fluorinated bixbyite In2O3(111) with 3.4 F/nm², top In atom (originally bonded to 3 O and 3 F) carrying 2 Cl (the surface has 2 F fewer), surface unit cell of 1.78 nm²
functional: r²SCAN+rVV10
remark: a state may be metastable
Bader charge on In: 1.91 e
combined Bader charge of the ligands: -1.24 e
outward displacement of the In atom: 0.03 Å
length of the shortest bond between In and a surface atom: 2.10 Å
remaining surface coordination of the In atom, ligands excluded: 4

β-Ga2O3 (C2/m), In on Ga's site, on the 4i site with 6 O neighbours at a mean 2.00 Å
functional: r²SCAN
Bader charge on In for defect charge state q = 0: 2.00 e

InF3(01-12), top In atom (originally bonded to 6 F) carrying 1 CH3 (the surface has 1 F fewer), 1.17 nm² cell
functional: r²SCAN+rVV10
Bader charge on In: 1.91 e
combined Bader charge of the ligands: -0.32 e
outward displacement of the In atom: 0.25 Å
length of the shortest bond between In and a surface atom: 2.11 Å
remaining surface coordination of the In atom, ligands excluded: 5

ordered Hf0.5Zr0.5O2 (Cmmm), substitutional In on the Hf site
functional: r²SCAN
Bader charge on In for defect charge state q = -1: 2.03 e

trigonal LiNbO3, substitutional In on the Li site
functional: r²SCAN
Bader charge on In for defect charge state q = +2: 2.00 e

rhombohedral AlF3, substitutional In on the Al site
functional: r²SCAN
Bader charge on In for defect charge state q = 0: 2.27 e
Bader charge on In for defect charge state q = -1: 1.68 e
Bader charge on In for defect charge state q = -2: 1.00 e

As2Se3 (C2/m), substitutional In on the As site, Wyckoff letter i, multiplicity 4, bonded to 6 Se, mean bond length 2.68 Å
functional: r²SCAN+rVV10
remark: this charge state isn't settled
Bader charge on In for defect charge state q = -2: 1.19 e

ordered Ga0.125Al0.875N (Cm), substitutional In on the Ga site, atomically ordered alloy
functional: r²SCAN
Bader charge on In for defect charge state q = 0: 1.56 e

YAl3N4 (Cm), substitutional In on the Al site, ordered compound, not a random alloy, Wyckoff site 2a, 4 × N at d_avg = 1.96 Å
functional: r²SCAN
Bader charge on In for defect charge state q = 0: 1.48 e
Bader charge on In for defect charge state q = -2: 0.53 e

tetragonal PbTiO3, substitutional In on the Pb site
functional: r²SCAN
Bader charge on In for defect charge state q = +1: 2.02 e
Bader charge on In for defect charge state q = -1: 0.86 e

ceria (CeO2) (Fm-3m), In on Ce's site
functional: r²SCAN
Bader charge on In for defect charge state q = +2: 2.02 e
Bader charge on In for defect charge state q = +1: 2.03 e
Bader charge on In for defect charge state q = -1: 2.02 e

HfSiO4 (I41/amd), In on Si's site
functional: r²SCAN
remark: this charge state isn't settled
Bader charge on In for defect charge state q = +3: 1.93 e
Bader charge on In for defect charge state q = +2: 1.94 e
Bader charge on In for defect charge state q = -1: 1.92 e
Bader charge on In for defect charge state q = -3: 0.87 e

clean GaAs (110) facet, neutral In atom on Ga's site, surface cell area 1.35 nm²
functional: r²SCAN+rVV10
Bader charge of the In atom (in the top atomic layer): 0.75 e
Bader charge of the In atom (in the second atomic layer): 0.79 e
Bader charge of the In atom (in the third atomic layer): 0.80 e
Bader charge of the In atom (in the fourth atomic layer): 0.82 e
Bader charge of the In atom (in the sixth atomic layer): 0.82 e

clean GaN(0001)-2×2 with Ga adatoms, strained by +3.0% in its plane, neutral In atom on Ga's site, 1.11 nm² cell
functional: r²SCAN+rVV10
Bader charge of the In atom (in an adatom's place): 0.14 e
Bader charge of the In atom (in the top atomic layer (a site that bears an adatom)): 0.89 e
Bader charge of the In atom (in the top atomic layer (a threefold site)): 1.43 e
Bader charge of the In atom (in the third atomic layer): 1.55 e
Bader charge of the In atom (in the fifth atomic layer): 1.57 e

ordered Sc0.125Al0.875N (Cm), substitutional In on the Al site, ordered compound, not a random alloy, Wyckoff site 2a, 4 × N at d_avg = 1.91 Å
functional: r²SCAN
Bader charge on In for defect charge state q = 0: 1.54 e
Bader charge on In for defect charge state q = -1: 1.08 e
Bader charge on In for defect charge state q = -2: 0.56 e

Aurivillius-phase SrBi2Ta2O9 (Cmc21), substitutional In on the Sr site
functional: r²SCAN
Bader charge on In for defect charge state q = +1: 1.97 e
Bader charge on In for defect charge state q = -1: 0.87 e